Simulation summary

r2SCAN+D3(BJ) gives an Ir-on-Zn substitution (Ir_Zn) in β-ZnMoO₄ (1/4 substitution) an energy of substitution of 3.40 eV.
r2SCAN gives Br substituting for S in Cd2Hg2SSe3 (space group Pm) (1 in 4) an energy of substitution of 0.20 eV.
r2SCAN+rVV10 gives a S-on-N substitution (S_N) (site 4 of 6) in TiVW₄N₆ (space group Pm) (1/12 substitution) an energy of substitution of 2.75 eV.
MS0 predicts that Pt substituting for Pd in B2 PdAl (space group Pm-3m) (1 in 16) (remark: doubtful: it includes the strain energy of another functional's geometry) has an energy of substitution of -0.19 eV.
r2SCAN predicts that a Ti-on-Bi substitution (Ti_Bi) in LaBiAl₂O₆ (space group Imm2) (1/4 substitution) has an energy of substitution of -3.27 eV.
r2SCAN gives a Hf-on-Cu substitution (Hf_Cu) in delafossite YCuO₂ (space group R3̄m) (1/7 substitution) (remark: doubtful: two programs disagree under PBEsol) an energy of substitution of -0.47 eV.
r2SCAN+SOC predicts that a Pt-on-Cu substitution (Pt_Cu) in Sc₃Cu₃SiGe₂ (space group P31m) (1/9 substitution) (remark: doubtful: it includes the strain energy of another functional's geometry) has an energy of substitution of -1.28 eV.
MACE-MPA-0 (machine-learned potential) gives a Bi-on-Sb substitution (Bi_Sb) in filled skutterudite SrRu₄Sb₁₂ (1/24 substitution) an energy of substitution of 0.43 eV.